HSE06 hybrid DFT predicts that the Ca_Al–Ti_Al center in AlN (charge +1, spin 1/2, about C1 symmetry, nucleus: Al with 4 N at 1.85 to 1.90 Å, 1.9 Å from the atom with the most spin, the lower in isotropic coupling's size of 2 such) has a quadrupole coupling eQVzz/h of ²⁷Al of 6.12 MHz, a field-gradient asymmetry η of 0.87, a net spin on the atom (in its Voronoi cell) of -0.004 electrons, a net s spin on the atom (in its PAW sphere) of -0.003 electrons, a net p spin on the atom (in its PAW sphere) of -0.006 electrons and a net d spin on the atom (in its PAW sphere) of 0.003 electrons.
r²SCAN on HSE06 geometries gives the Mg_Al–Mg_Al center in alpha-Al₂O₃ (#167) (charge -1, spin 1/2, about C1 symmetry, nucleus: Al with 6 O at 1.83 to 2.01 Å, 1.83 Å from the atom with the most spin) a quadrupole coupling eQVzz/h of ²⁷Al of 3.08 MHz and a net spin on the atom (in its Voronoi cell) of -0.007 electrons.